First-principles data

octafluorocyclobutane adsorbed on bare W(110), intact molecule, surface coverage 0.88 nm^-2; r2SCAN+rVV10 (remark: this method missed its lab check); adsorption energy (negative if bound): -0.41 eV
an extra Cu atom in amorphous SiOCN with 11% H, charge -1, mean over cells' lowest sites; r²SCAN (remark: the glass is a bond-switching model); Bader charge of Cu: 0.25 e; net spin moment: 0 μB
clean In2O3(111) slab with the bixbyite structure, ligand transfer O* + Hacac → O-H* + acac*, which hands acac to a top In atom (originally bonded to 5 O), 1.78 nm² surface cell; transition-state theory on r2SCAN+rVV10 (remark: not checked against measurements); log10 of the rate constant of crossing the barrier in s⁻¹ (from the adsorbed state, 150 °C): 10.9; log10 of the rate constant of crossing the barrier in s⁻¹ (from the adsorbed state, 250 °C): 11.3; log10 of the rate constant of crossing the barrier in s⁻¹ (from the adsorbed state, 350 °C): 11.6
the second transition state in the aqueous cleavage of the Y-O bond of YF2(H2O)-OY(OH)2(H2O) (a cluster model of Y2O3) by H2O2 (keeping its O-O bond), 3 further explicit waters, etchant at 1 mol/L, a path on which the metal first binds the new group; at this point: Y-O forms and Y-O breaks; B3LYP-D4/C-PCM; Y-O distance (bond to the leaving group): 3.233 Å; magnitude of the imaginary frequency: 101 cm-1; Y-O distance (forming bond): 2.329 Å; angle between the forming bond and the bond to the leaving group: 84 degrees
dissociative electron attachment to gas-phase TaCl5(OH2) yielding Cl⁻ and TaCl4(OH2); B2GP-PLYP-D3(BJ)//ωB97X-D3(BJ) (remark: not checked against measurements); thermochemical threshold energy at 0 K: 0.26 eV
the gas-phase dissociative ionization e⁻ + Re(NMe2) → Re + NMe2⁺ + 2 e⁻; CCSD(T)//ωB97X-D3(BJ) (remark: not checked against measurements; a ground state's spin is unsure; the ion is taken intact, though it has a lower isomer); thermochemical threshold energy at 0 K: 11.06 eV
Mo substituting for Si at the asymmetric 60° grain boundary (-9 3 4)/(-5 -1 20) in C11b MoSi2, minimum-energy configuration among those tested, 6.63 antisite atoms/nm²; r2SCAN + Landauer transport (remark: this method missed its lab check on pure metals' clean boundaries; includes any change in the boundary's own structure; a lower structure may exist; sensitive to the cell, as the crystal has few channels); specific resistance added to the clean boundary's: 16.1 fΩ m²
CH3C(N)NCO(ads) → CH3CN(ads) + NCO(ads) on Cu(111); r2SCAN+rVV10//rev-vdW-DF2 (remark: the same calculation in rev-vdW-DF2 missed its lab check); activation barrier from the adsorbed reactant: 0.52 eV
gallium nitride (GaN), interstitial nitrogen neighboring interstitial nitrogen, charge +1, spin 1/2, about C1 symmetry, nucleus: Ga with 4 N at 1.85 to 2.01 Å and 2 Ga at 2.72 to 2.73 Å, 1.85 Å from the atom with the most spin; r2SCAN on HSE06 geometries (remark: the isotropic part lacks core polarization; in a test radical the isotropic part was over 25% off the all-electron value); isotropic ⁶⁹Ga hyperfine coupling a: 51.4 MHz; axial ⁶⁹Ga hyperfine coupling b (A∥ = a + 2b): 3.64 MHz
low-density non-crystalline InGaZnO4 (mass density 4.75 g/cm³), O atom (neighbours Zn at 1.89 Å (which has 3 O), Ga at 1.92 Å (4 O), Ga at 2.13 Å (5 O), In at 2.22 Å (5 O); 1.81 Å from the defect) at an O vacancy (charge +2; the missing O was bonded to 1 In, 1 Ga and 2 Zn; nearest metals Zn at 2.0 Å, Ga at 2.1 Å, Zn at 2.1 Å, In at 2.9 Å and Zn at 3.1 Å), spectrum broadened by 1 eV, photon energies calibrated using the experimental ZnO peak; LAK with a full core hole on r2SCAN geometries (remark: such values missed their lab check; a learned potential made the glass); onset of the O K-edge absorption (where the cross-section reaches 0.25 Mb): 532.25 eV; centroid of the O K-edge absorption (over 528 to 548 eV): 538.80 eV; peak energy of the O K-edge absorption (1st of 5 peaks): 533.5 eV; peak energy of the O K-edge absorption (2nd of 5 peaks): 536.5 eV; peak energy of the O K-edge absorption (3rd of 5 peaks): 538.4 eV; peak energy of the O K-edge absorption (4th of 5 peaks): 541.2 eV
substitutional C at the Si site 0.7 Å below the Si/Ti-terminated TiSi(210) surface, axes b < c < a; rev-vdW-DF2 (remark: this method missed its lab check on pure metals); substitution energy (C taken from gaseous CH4 minus 2 H2, Si returned to solid Si): 3.02 eV; segregation energy (from the like site 5.0 Å deep, negative if this site is favored): 0.21 eV
gas-phase reaction WCl5(NMe3) → WCl5 + NMe3; a collision-limit estimate on r2SCAN-D4//PBE0-D3(BJ) (remark: not checked against measurements; spin-orbit coupling is treated only roughly); log10 of an upper bound on the high-pressure rate constant in s⁻¹ (200 °C): 8.7; log10 of an upper bound on the high-pressure rate constant in s⁻¹ (300 °C): 10.3; log10 of an upper bound on the high-pressure rate constant in s⁻¹ (400 °C): 11.5
bulk ZnCl2 (Pna21), etch reaction ZnCl2(s) + en(g) → ZnCl2(en)(g) (en = ethylenediamine); r2SCAN+rVV10; overall reaction energy per atom removed: -0.19 eV
methylated a-SiO2 slab modeling SiOCH, bearing 2.8 Si-CH3 groups and 1.4 OH groups per nm², reaction O-H* + acetone → O-(acetone·H)*, 1.45 nm² supercell; rev-vdW-DF2//r2SCAN+rVV10 (remark: not checked against measurements; one patch of a glass that a learned potential made; the slab may have a lower form); reaction energy (from the separated reactants to the adsorbed products): -0.36 eV
bcc Mo Σ3 (111)[1-10] symmetric tilt grain boundary containing Ru solute, one impurity atom per 0.69 nm²; RPBE (remark: the same calculation in r2SCAN missed its lab check); segregation energy from a substitutional site in bulk Mo (negative if bound) (most stable site): -1.08 eV
TiF4 adsorbed on β-Si3N4(0001) with 6.0 NH2 and 6.0 NH per nm², coverage 0.67 per nm², intact; r2SCAN+rVV10 (remark: not checked against measurements); adsorption energy (negative if bound): -1.26 eV
free pair of neutral boron and thallium atoms, lowest-lying electronic state obtained; scalar-relativistic r2SCAN; energy of the next electron configuration found above the lowest (0.5 Å apart): 0.79 eV; energy of the next electron configuration found above the lowest (2 Å apart): 0.62 eV
otherwise H-covered 4H-SiC(0001) with bilayer steps, reaction NH2* → NH2(g) (desorption of a radical) at a surface C atom at a step's edge, a neighbouring C bears H, 2.62 nm² cell; rev-vdW-DF2//r2SCAN+rVV10 (remark: not checked against measurements); desorption energy: 3.31 eV
zinc oxide (ZnO), oxygen-site carbon, charge +1, spin 3/2, about C3v symmetry, nucleus: Zn with 4 O at 1.97 Å, 3.24 Å from the atom with the most spin; PBEsol on HSE06 geometries (remark: this charge is never the stable one); quadrupole coupling eQVzz/h of ⁶⁷Zn: -0.61 MHz; net spin on the atom (in its Voronoi cell): 0.002 electrons
gaseous HfCp2(OMe)2, name: bis(cyclopentadienyl)dimethoxohafnium; ωB97X-D3(BJ); O-Hf-O angle: 99 degrees
amorphous In-Ga oxide (In:Ga = 2:1), In atom (bonded to 6 O; 2.61 Å from the defect) at interstitial H (charge -1; as a hydroxyl; nearest metals In at 2.4 Å, In at 2.5 Å, In at 2.6 Å, Ga at 2.8 Å and In at 3.1 Å); r²SCAN (remark: such values missed their lab check, which had only other elements; a learned potential made the glass; the structure isn't a minimum in HSE06; it may ionize in a larger cell; metals trap two of the electrons, and in HSE06 such forms are almost never as stable as charge +1); quadrupole coupling C_Q of ¹¹⁵In: 235 MHz; field-gradient asymmetry η: 0.58
Si(CH3)(OH)2–OSiH3 + HF (aqueous Si–O cleavage, low-k organosilicate cluster model), associative pathway, 3 additional explicit waters, etchant concentration 1 mol/L; B3LYP-D4/C-PCM (remark: this method missed its lab check); Gibbs energy rise at 25 °C (between the two points that set ωB97M-V's barrier): 77.2 kJ/mol
free pair of neutral potassium and gold atoms, energies in the center-of-mass system, collision at zero impact parameter, lowest state found; scalar-relativistic Hartree-Fock (remark: not checked against measurements); distance of closest approach (at 1000 eV): 0.628 Å; distance of closest approach (at 3000 eV): 0.442 Å
Ruddlesden-Popper Sr2HfO4, (001) film at -2% biaxial strain, space group Pbca, the ideal Ruddlesden-Popper cell's axes a ≤ b; LDA (remark: the same calculation in PBEsol on the r2SCAN+rVV10 structure missed its lab check); optical permittivity along a: 4.12; optical permittivity along b: 4.12; optical permittivity along c: 4.11